Simulation summary

Compound  Symmetry  System  Theory  Remark  Result
Cl-covered Mo(110) (5.4 Cl atoms per nm² on the terrace)  -  etch step *MoOCl2 + *Cl → MoOCl3(g) (the Mo is an adatom, and takes Cl from the terrace), 1.12 nm^2 surface supercell  rev-vdW-DF2//r2SCAN+rVV10  not checked against measurements; a structure isn't fully relaxed; the open-shell product is less sure  desorption energy (E_des) of the gas-phase product 4.42 eV
hafnium silicide (HfSi)  Pnma, No. 62  native Hf interstitial (Hf_i), after kicking one silicon atom out of its site  RPBE + dilute-defect thermodynamics  not checked against measurements  effective defect formation energy in the stoichiometric compound at low temperature 7.47 eV
β-ZrF4(100) with one additional formula unit of ZrF4  -  reaction Zr* + 4 F* + Hacac(g) → ZrF3(acac)(g) + HF(g) at the added Zr atom (originally bonded to 6 F), 1.54 nm^2 surface supercell  rev-vdW-DF2//r2SCAN+rVV10  r2SCAN+rVV10 missed its lab check on which materials etch  overall energy of reaction per atom etched 1.22 eV
gold cluster (n = 5) on a bare alpha-phase Al2O3(0001) substrate  -  no reaction with the surface  PBEsol  the same calculation in r2SCAN+rVV10 missed its lab check; the flat form isn't level  energy of the heaped or upright form less the flat-lying form 0.05 eV
amorphous mixed oxide of indium, gallium and zinc in the atomic proportions 3:2:1  -  Zn atom (bonded to 4 O; 3.99 Å from the defect) at an O vacancy holding two H (charge 0; as two H on metals; the missing O was bonded to 2 In and 1 Zn; nearest metals In at 2.0 Å, Zn at 2.3 Å, In at 2.4 Å, Ga at 2.8 Å and Ga at 3.4 Å)  HSE06 on r2SCAN geometries  such values missed their lab check; a learned potential made the glass  ⁶⁷Zn quadrupolar coupling constant C_Q 25.9 MHz
hexagonal La2O3  P-3m1, No. 164  vacancy–Al defect pair (Va_O–Al_La), energetically preferred configuration in each charge state  r2SCAN  not checked against measurements  transition level ε(2+/+) measured from the VBM 3.02 eV; shift per unit pressure of the (+2/+1) defect level measured from the valence band edge, ET − EV -6 meV/GPa; d[EC − ε(+2/+1)]/dP 8 meV/GPa
HfCl4 adsorbed at aminated monoclinic HfO2(001) (bridging NH2: 3.8 nm⁻², bridging OH: 3.8 nm⁻²)  -  molecular adsorption, coverage 0.95 nm⁻²  ωB97M-V//r2SCAN+rVV10  not checked against measurements; the surface is metastable, as it has a lower form  adsorption energy E_ads (negative = exothermic) -2.60 eV
melt-quenched amorphous InGaZnO4 (quench rate 3 K/ps)  -  H on metal at an O vacancy holding two H (charge +2)  r2SCAN  such values missed their lab check, which had only other elements; a learned potential made the glass; some sites include a lasting rearrangement of the glass  mean magnitude of the ²H quadrupolar coupling constant C_Q over 7 sites 0.063 MHz; min abs(C_Q) for ²H over 7 sites 0.050 MHz; upper end of the range of ²H C_Q magnitudes at 7 sites 0.079 MHz; ²H C_Q magnitude std. dev. (1σ, 7 sites) 0.011 MHz
clean W(110)  -  reaction Hf(NMe2)4 → C8H23HfN4* + H* (by C-H scission; Hf(NMe2)4 = tetrakis(dimethylamido)hafnium) at a full inhibitor layer of diethyl sulfide (bound by Et2S → C2H5S* + C2H5*; 2.7 per nm²), at a gas pressure of 10 Pa, in a 1.48 nm² simulation cell  transition-state theory on optB88-vdW//r2SCAN+rVV10  not checked against measurements; assumes that the H is carried off; the inhibitors move aside, over an unknown barrier; with estimated vibrations  log10(r_net / s⁻¹) per site at 150 °C, competing reactions neglected -13.5; log10(r_net / s⁻¹) per site at 250 °C, competing reactions neglected -12.2; log10(r_net / s⁻¹) per site at 350 °C, competing reactions neglected -11.3
zinc-blende BP  F-43m, No. 216  Mg replacing B (Mg_B), [defect] = 1×10²⁰ cm⁻³, q = -1, ignoring scattering from mobile carriers  r2SCAN + T-matrix and Boltzmann transport  this method missed its lab check on dopants that give free carriers  ⟨τph-def⁻¹⟩ at 1.5 THz (mass difference only) 0.0066 ns⁻¹; ⟨τph-def⁻¹⟩ at 2 THz (mass difference only) 0.022 ns⁻¹; ⟨τph-def⁻¹⟩ at 3 THz (mass difference only) 0.12 ns⁻¹; ⟨τph-def⁻¹⟩ at 4 THz (mass difference only) 0.45 ns⁻¹; ⟨τph-def⁻¹⟩ at 6 THz (mass difference only) 4.4 ns⁻¹; ⟨τph-def⁻¹⟩ at 8 THz (mass difference only) 17 ns⁻¹
amorphous InGaO_x (In/Ga = 1/5)  -  O atom (bonded to 2 Ga; to 3 Ga without the defect; 1.61 Å from the defect) at interstitial H (charge -1; as a hydroxyl; nearest metals Ga at 2.4 Å, Ga at 2.4 Å, In at 2.5 Å, In at 2.6 Å and Ga at 3.0 Å)  LAK on r2SCAN geometries  such values missed their lab check; a learned potential made the glass; metals trap two of the electrons, and in HSE06 such forms are almost never as stable as charge +1  nuclear quadrupole coupling constant C_Q of ¹⁷O -4.23 MHz
clean (100) surface of silicon with p(2×2) ordering of buckled dimers  -  surface Si atom (bonded to 3 Si, and to O of the adsorbate; 0.4 Å below the adsorbate-free surface's top heavy atom) beside intact adsorbed HCOOH, surface coverage 0.85 nm⁻²  HSE06 ΔSCF on r2SCAN+rVV10 geometries  at best metastable, as a reacted form is lower  Si 2p3/2 BE (vs. E_vac of the adsorbate-free surface, one-point calibration to experiment) 104.91 eV; Si 2p3/2 BE shift from the substrate signal 0.61 eV
clean Au(111)  -  ordered monolayer of the carboxylic acid C5H10O2 (R-COOH → RCOO* + ½ H2, R = butyl), 3.92 × 10¹⁴ molecules/cm², 2 per cell  BEEF-vdW on rev-vdW-DF2 geometries  not checked against measurements; without the herringbone reconstruction  average reaction energy per adsorbate (uncoated surface and gas as reference, negative = favourable) 0.35 eV; φ (uncoated substrate) 5.39 eV
4H-CSi  P63mc, No. 186  As replacing Si (As_Si), energetically preferred configuration in each charge state  DD-r2SCAN  not checked against measurements  minimum principal component of the elastic dipole tensor, charge state +1, Fermi level at the valence band maximum (positive for expansion) 0.1 eV; intermediate principal value of the force dipole tensor (elastic dipole, positive for dilation of the crystal) in the +1 charge state, EF at the valence band top 4.1 eV; largest elastic dipole eigenvalue at charge +1, Fermi energy at the valence-band maximum (positive if the lattice expands) 4.1 eV
SrTiO3/CaTiO3 superlattice (perovskite structure, (110) orientation)  -  1 cation layers alternating with 1, no applied stress, P42mc space group  HSE06 on r2SCAN+rVV10 geometries  not checked against measurements  computed band gap 3.8 eV
Zr(OH)3-NH2 + HF/H3O⁺ reaction (aq, Zr–N cleavage, cluster model of oxidized Zr nitride surface)  -  reactants plus 3 explicit H2O, preformed etchant complex conc. 1 M, incoming group attaches to the metal first  ωB97M-V/C-PCM//B3LYP-D4  this method missed its lab check; includes the metal's uptake of water; the metal may hold too few waters  G(reactant complex) − G(separated reactants) at 25 °C -197.1 kJ mol⁻¹; relative Gibbs energy of TS1 (Zr-F formation, 25 °C, separated reactants taken as zero) -144.4 kJ mol⁻¹; ΔG of the intermediate vs. separated reactants (bond intact, new ligand other than H2O on the metal, 25 °C) -227.4 kJ mol⁻¹; ΔG‡(TS2) with respect to the separated reactants for Zr–N bond scission at 25 °C -186.4 kJ mol⁻¹; Gibbs free energy of the product complex relative to the separated reactants at 25 °C -239.1 kJ mol⁻¹
one Ti atom on freestanding single-layer h-BN with an isolated N monovacancy  -  -  rev-vdW-DF2 on r2SCAN+rVV10 geometries  the same calculation in r2SCAN+rVV10 missed its lab check; a lower state that displaces an atom of the sheet isn't counted  maximum binding energy over all sites, relative to the free atom (positive = bound) 3.31 eV; energy of the most strongly bound site measured from the adatom state on the pristine sheet -2.40 eV
non-crystalline HfAl2O5  -  reaction Al-O + H2O → Al-OH + H-O of one molecule with one Al-O bond, at one 1.71 Å bond picked for a low transition state, with the attacked Al bonded to 4 O, and the leaving O to 2 Al and 1 Hf at angles of 123° and 128° to the bond, with the molecule beside it, before it reacts  r2SCAN+rVV10  a learned potential made the glass; other bonds change too  Bader charge on the attacked Al atom 2.49 e; atoms-in-molecules (AIM) net charge of the leaving oxygen -1.58 e; Bader charge on the O atom of the molecule -1.43 e; atoms-in-molecules (AIM) net charge of the transferred hydrogen 0.66 e
Hf0.5Zr0.5O2 with the monoclinic P21/c structure and dual cation substitution by Sc (6.25%) and Ta (6.25%)  -  no applied stress, one SQS realization with cell contents Hf14Zr14Sc2Ta2O64  PBEsol  not checked against measurements  pseudocubic short-axis length 5.100 Å; intermediate edge length of the pseudocubic cell 5.180 Å; length of the longest pseudocubic cell edge 5.271 Å
wurtzite GaN with Zn on 16.7% of the cation sites and Ti on 16.7% of the cation sites  -  (0001) film at +2% biaxial strain, one quasi-random Ga32Zn8Ti8N48 cell, single domain  LDA  not checked against measurements  stiffness tensor element c11 292 GPa; stiffness tensor element c12 119 GPa; stiffness tensor element c13 109 GPa; stiffness tensor element c33 279 GPa; stiffness tensor element c44 82 GPa
the aqueous cleavage of the Ge-H bond of Ge(OH)3-H by OH⁻  -  3 further explicit waters, etchant at 1 mol/L, an alternative to the lowest path found, associative path  r2SCAN-D4/SMD//B3LYP-D4  this method missed its lab check; ωB97M-V's barriers for Ge and SiGe are far above those from measured etch rates  Gibbs free energy barrier at 25 °C (largest rise from the reactants or any preceding minimum) 88.7 kJ mol⁻¹
B_Mo in MoSi2(110) (tetragonal, Mo/Si termination, site depth 4.6 Å)  -  B does not stay on-site when relaxed  BEEF-vdW on rescaled rev-vdW-DF2 geometries  the same calculation in rev-vdW-DF2 missed its lab check on pure metals; metastable, as the impurity lies lower away from the site  substitution energy E_sub with BH3 gas minus 3/2 H2 as the B reservoir and solid Mo as the Mo reservoir 4.52 eV
Ru(0001) with a quarter monolayer of atomic oxygen adsorbed at hcp hollows in a (2×2) arrangement  -  N atom (bonded to 2 C and Ta; one of 5 alike) of intact adsorbed Ta(NMe2)5, surface coverage 0.99 nm⁻²  r2SCAN ΔSCF on r2SCAN+rVV10 geometries  its lab check passed, but had no case like this; the hole is probably overscreened in this small cell  N 1s binding energy (referenced to the Fermi level, calibrated to one measured line) 397.83 eV
a 5-layer stack of WSe2 in AbA CaC AcA CbC BcB stacking  -  sites lettered from the bottom, anions in capitals  optB86b-vdW  not checked against measurements  valence band edge referenced to the upper vacuum level -5.081 eV; E_CBM − E_vac (top side) -4.016 eV